First-principles data

1. HBr/InP(110) (4.1 molecules nm⁻² adsorbed on the clean surface), A = 1.47 nm² per surface cell: r2SCAN+rVV10 (remark: from a provisional projection) mean ICOHP per H–P bond, added H with 1 P neighbours -6.50 eV, mean hydrogen–phosphorus bond order (ICOBI) for added hydrogen bound to 1 P 0.94